Computed values

Calculations on rock-salt PbSe (Fm-3m) (+3% shear strain between [110] and [001]) with AK13 yield a theoretical band gap of 1.28 eV. In the lab, unstrained PbSe (cubic, Fm-3m) shows a band gap of 0.28 eV.
Calculations on Ti$_2$MoWS$_2$Te$_6$ (Cm, No. 8) with SCAN+rVV10 yield a theoretical band gap of 0.00 eV.
Calculations on TiPt$_2$Se$_4$Te$_2$ (P$\bar{3}$m1, No. 164) (ε_[11$\bar{2}$0] = +1%, uniaxial) with r2SCAN+rVV10 yield a theoretical band gap of 0.00 eV.
Calculations on ScAl5N6 (P3m1) with HSE06 yield a theoretical band gap of 4.32 eV.
With HISS, we obtain for Ti$_2$Al$_5$ (C2/m, No. 12) a theoretical band gap of 0.00 eV.
With r2SCAN+SOC, we obtain for Cd$_2$Sn$_2$As$_2$BiSb (C2, No. 5) a theoretical band gap of 0.00 eV.
Calculations on Tl$_4$ICl$_3$ (Cm, No. 8) with DD-RSH-CAM yield a theoretical band gap of 3.16 eV.
With HSE06, we obtain for Cs2Li4AsSb (Pmm2) a theoretical band gap of 1.25 eV.
Calculations on CaZrN2 (R-3m) with HSE06 yield a theoretical band gap of 1.42 eV.
With HSE06, we obtain for Zn$_2$GeSiN$_4$ (I$\bar{4}$, No. 82) ((001) in-plane biaxial strain of -3%, no out-of-plane cell relaxation) a theoretical band gap of 4.51 eV.
Calculations on SrCa2MgO4 (Cmmm) with HSE06 yield a theoretical band gap of 5.10 eV.
With HSE06, we obtain for CdSnS2 (R-3m) (on the lattice of PbSnS2) a theoretical band gap of 0.96 eV.
Calculations on CsLiMgTe$_2$ (C2/m, No. 12) with PBEsol+D3(BJ) yield a theoretical band gap of 2.19 eV.
With HSE06, we obtain for InGaBP$_3$ (P3m1, No. 156) (+0.5% (0001) biaxial strain) a theoretical band gap of 0.87 eV.
Calculations on RbTaF$_3$ (Pm$\bar{3}$m, No. 221) with HSE06 (remark: doubtful: the cells may be in different spin or electronic states, so their differences needn't come from the stated change) yield a theoretical band gap of 0.00 eV.
With HISS, we obtain for CuAl$_3$ (P2$_1$/m, No. 11) a theoretical band gap of 0.00 eV.
Calculations on Sc4SeS5 (Pm) with HSE06 yield a theoretical band gap of 2.31 eV.
Calculations on Sr$_2$Ir$_3$Ag (R$\bar{3}$m, No. 166) with HSE06 yield a theoretical band gap of 0.00 eV.
Calculations on CdY2SiO6 (R-3) (on the lattice of CdLa2SiO6) with evGW0@PBEsol yield a theoretical band gap of 4.78 eV.
Calculations on Cs$_2$TiBr$_5$I (I4mm, No. 107) with r2SCANh+SOC yield a theoretical band gap of 1.86 eV.
Calculations on Sb$_2$Te$_5$ (Fdd2, No. 43) with evGW0@r2SCAN yield a theoretical band gap of 0.88 eV.
Calculations on Cs$_3$SbS$_3$ (R3m, No. 160) with B1WC yield a theoretical band gap of 3.46 eV.
Calculations on Cu$_2$CaGeTe$_4$ (I$\bar{4}$2m, No. 121) with HSE03 yield a theoretical band gap of 1.18 eV.
Calculations on 2H-YCuO$_2$ with HSE06 yield a theoretical band gap of 3.97 eV. As measured, YCuO2 (phase not stated) has an optical gap of 3.5 eV.
With LDA+SOC, we obtain for Ge$_2$SeTe (R3m, No. 160) ((0001) in-plane biaxial strain of +3%, no out-of-plane cell relaxation) a theoretical band gap of 0.37 eV.
With HSE06, we obtain for Sc$_2$CoIn (P4/mmm, No. 123) ((100) in-plane biaxial strain of -1.5%, no out-of-plane cell relaxation) a theoretical band gap of 0.00 eV.
Calculations on ScSeCl (Pmmn) with DD-RSH-CAM yield a theoretical band gap of 2.92 eV.
Calculations on Ag$_2$HgSiS$_2$Se$_2$ (Fmm2, No. 42) with DD-RSH-CAM+SOC yield a theoretical band gap of 1.30 eV.
Calculations on La3Zn2Ge (Cmmm) with r2SCAN yield a theoretical band gap of 0.00 eV.
Calculations on Sr$_2$InRh$_3$O$_8$ (R3m, No. 160) with PBEsol+DMFT yield a theoretical band gap of 2.27 eV.
With HSE06, we obtain for BiSbO3 (Pna21) (+3% uniaxial strain along [100], other dimensions held) a theoretical band gap of 3.36 eV.
Calculations on orthorhombic strontium zirconate (Pnma, No. 62) ((001) in-plane biaxial strain of +2%, no out-of-plane cell relaxation) with HSE06 yield a theoretical band gap of 5.15 eV.